Simulation summary

Compound & Case & Functional & Remark & Result \\
\hline
a shorted capacitor of wurtzite Al0.67Sc0.33N (0001) between Pt(111) electrodes & 8 cation planes thick, ordered alloy with zigzag chains of the rarer cation, fcc Pt strained to fit the film, abrupt single-domain model, with Ga in place of all the outermost cations at its top interface & LDA on r²SCAN+rVV10 geometries & not checked against measurements & difference between the polarities in the two interfaces' mean electron barrier (polarized up minus down) 0.09 eV; energy difference between the polarities (polarized up minus down) -0.54 J/m² \\
short-circuited TiN(111)/wz-Al0.67Sc0.33N(0001)/TiN(111) heterostructure with each electrode terminated by its Ti plane & 8 cation planes thick, ordered alloy with zigzag chains of the rarer cation, rock-salt TiN strained to fit the film, single domain, with 1/3 F added for each outermost cation at its top interface & RPBE on r²SCAN+rVV10 geometries & not checked against measurements; the electrode is strained by up to 5.6%; an interface reacted; a band edge is near the Fermi level in r2SCAN+rVV10, so carriers may spill into the film & difference between the polarities in the two interfaces' mean electron barrier (polarized up minus down) -0.10 eV \\
a shorted capacitor of polar (Pca21) Hf0.5Zr0.5O2 (111) between Ru(0001) electrodes & 6 cation planes thick, ordered alloy, hcp Ru strained to fit the film, abrupt single-domain model, polarization counted from cubic fluorite, with Sc in place of all the outermost cations and 1/2 O removed for each outermost cation at its top interface & RPBE on r²SCAN+rVV10 geometries & not checked against measurements & difference between the polarities in the two interfaces' mean electron barrier (polarized up minus down) -0.10 eV; energy difference between the polarities (polarized up minus down) -0.09 J/m² \\
shorted metal-ferroelectric-metal structure of Pca2_1 HfO2(111) with Ru(0001) as top and bottom electrodes & 6 cation planes thick, hcp Ru strained to fit the film, abrupt single-domain model, polarization counted from cubic fluorite, with 1/2 H added for each outermost cation at its top interface & RPBE on r²SCAN+rVV10 geometries & not checked against measurements & difference between the polarities in the two interfaces' mean electron barrier (polarized up minus down) -0.12 eV; energy difference between the polarities (polarized up minus down) -0.14 J/m² \\
a shorted capacitor of wurtzite AlN (0001) between Pt(111) electrodes & 8 cation planes thick, fcc Pt strained to fit the film, abrupt single-domain model, with 1/3 N removed for each outermost cation at its top interface & TASK on r²SCAN+rVV10 geometries & not checked against measurements; an electrode reconstructed & difference between the polarities in the two interfaces' mean electron barrier (polarized up minus down) -0.88 eV \\
shorted metal-ferroelectric-metal structure of Pca2_1 ZrO2(001) with W(110) as top and bottom electrodes & 8 cation planes thick, bcc W strained to fit the film, abrupt single-domain model, polarization counted from cubic fluorite, with 1/2 N added for each outermost cation at its top interface & PBEsol on r²SCAN+rVV10 geometries & not checked against measurements & difference between the polarities in the two interfaces' mean electron barrier (polarized up minus down) -0.16 eV; energy difference between the polarities (polarized up minus down) 0.03 J/m² \\
(001)-oriented polar orthorhombic Hf0.5Zr0.5O2 (space group Pca2_1) between short-circuited tantalum-terminated TaN(111) electrodes & 8 cation planes thick, ordered alloy, rock-salt TaN strained to fit the film, abrupt single-domain model, polarization counted from cubic fluorite, with 1 O removed for each outermost cation at its top interface & PBEsol on r²SCAN+rVV10 geometries & not checked against measurements; an electrode reconstructed & difference between the polarities in the two interfaces' mean electron barrier (polarized up minus down) -0.83 eV; energy difference between the polarities (polarized up minus down) 0.14 J/m² \\
MFM capacitor at 0 V (ferroelectric: Pca21 Hf0.5Zr0.5O2 (001), both electrodes: Si-terminated CoSi2 (001)) & 8 cation planes thick, ordered alloy, fluorite-type CoSi2 strained to fit the film, abrupt single-domain model, polarization counted from cubic fluorite, with 1/2 F added for each outermost cation at its top interface & RPBE on r²SCAN+rVV10 geometries & not checked against measurements; the electrode is strained by up to 5.1%; an electrode reconstructed & difference between the polarities in the two interfaces' mean electron barrier (polarized up minus down) -0.03 eV; energy difference between the polarities (polarized up minus down) 0.46 J/m² \\
(001)-oriented polar orthorhombic Hf0.5Zr0.5O2 (space group Pca2_1) between short-circuited nitrogen-terminated TiN(111) electrodes & 8 cation planes thick, ordered alloy, rock-salt TiN strained to fit the film, abrupt single-domain model, polarization counted from cubic fluorite, with 1/2 H added for each outermost cation at its top interface & PBEsol on r²SCAN+rVV10 geometries & not checked against measurements; an electrode reconstructed & difference between the polarities in the two interfaces' mean electron barrier (polarized up minus down) 0.11 eV; energy difference between the polarities (polarized up minus down) 0.36 J/m² \\
polar o-phase (Pca21) Hf0.5Zr0.5O2 (111) layer between two grounded Ir (111) contacts & 6 cation planes thick, ordered alloy, fcc Ir strained to fit the film, abrupt single-domain model, polarization counted from cubic fluorite, with 1/2 H added for each outermost cation at its top interface & LDA on r²SCAN+rVV10 geometries & not checked against measurements & difference between the polarities in the two interfaces' mean electron barrier (polarized up minus down) -0.16 eV; energy difference between the polarities (polarized up minus down) 0.00 J/m² \\
a shorted capacitor of polar (Pca21) ZrO2 (001) between Mo(110) electrodes & 8 cation planes thick, bcc Mo strained to fit the film, abrupt single-domain model, polarization counted from cubic fluorite, with 1/2 O removed and 1/2 N added for each outermost cation at its top interface & LDA on r²SCAN+rVV10 geometries & not checked against measurements & difference between the polarities in the two interfaces' mean electron barrier (polarized up minus down) -0.28 eV; energy difference between the polarities (polarized up minus down) -0.19 J/m² \\